Calculations on Ni3SrGe2 (P63/mmc) with r2SCAN+SOC (remark: not checked against measurements) yield a squared Drude plasma energy (along a) of 34.2 eV² and a squared Drude plasma energy (along c) of 1.32 eV².

With PBEsol, we obtain for B2 RhMg (remark: not checked against measurements) a squared Drude plasma energy of 49.0 eV².

With r2SCAN, we obtain for alpha-Cr2Ti (remark: not checked against measurements) a squared Drude plasma energy of 17.5 eV².

With RPBE, we obtain for B19 RhMo (remark: not checked against measurements; the lattice has imaginary phonons at 295 K in one or more functionals) a squared Drude plasma energy (along a) of 41.6 eV², a squared Drude plasma energy (along b) of 53.1 eV² and a squared Drude plasma energy (along c) of 38.2 eV².